DFT results

Calculations on Ga2 Te3 in P61, no. 169 with GW (G₀W₀@r2SCAN) yield a computed smallest valence-to-conduction band gap at the same k-point of 1.694 eV. With HSE06+D3, we obtain for C4H9NO4Se in Pc, no. 7 a computed smallest valence-to-conduction band gap at the same k-point of 5.340 eV. With mBJ, we obtain for O3 Pb1 Ru1 in P21/m, no. 11 (under 4 GPa pressure) a computed smallest valence-to-conduction band gap at the same k-point of 0.609 eV. With r2SCAN0, we obtain for H6 Rb2 Si1 in Fm-3m, no. 225 (-3% (111) biaxial strain, out-of-plane dimension fixed) a computed smallest valence-to-conduction band gap at the same k-point of 4.743 eV, an E_strain of 4.649 meV atom⁻¹ and a mean in-plane normal stress in the tension-positive convention of -1.670 GPa. Calculations on C5H4N2O3S2 in P-1, no. 2 ((001)-plane biaxial strain: -1.2%) with r2SCAN+D3(BJ) yield a computed smallest valence-to-conduction band gap at the same k-point of 2.518 eV. With r2SCAN+D4, we obtain for C10H10Cl6IN2P in C2/m a computed smallest valence-to-conduction band gap at the same k-point of 2.345 eV. With rev-vdW-DF2, we obtain for Bi1 H1 In1 Rb1 in P3m1, no. 156 (remark: doubtful: the gap is so narrow that the bands may be crossed or inverted) a computed smallest valence-to-conduction band gap at the same k-point of 0.025 eV. With PBEsol0, we obtain for CsK2TlCl4 in P2/m (+1.5% biaxial strain in the (010) plane) a computed smallest valence-to-conduction band gap at the same k-point of 5.690 eV and a median optical transition energy of 10.77 eV.